[RPBE] a single Na adatom on Cu(111) (remark: the same calculation in r2SCAN+rVV10 missed its lab check on barriers; a barrier under about 0.01 eV isn't resolved): lowest hopping diffusion barrier = 0.006 eV
[RPBE] isolated Ta_ad on Pt(111) (biaxial tension, ε = 3%) (remark: not checked against measurements): lowest hopping diffusion barrier = 0.371 eV
[RPBE] isolated Ir_ad on Au(111) (biaxial tension, ε = 1.5%) (remark: not checked against measurements; functionals disagree on its spin): lowest hopping diffusion barrier = 0.130 eV, E_a (exchange mechanism, adatom with surface atom) = 0.387 eV
[RPBE] lone Fe ad-atom on Ru(10-10) (remark: the same calculation in r2SCAN+rVV10 missed its lab check on barriers; the slab's magnetism may be an artefact): lowest hopping diffusion barrier = 0.259 eV, activation energy for surface diffusion by hopping, second-lowest-barrier direction = 0.948 eV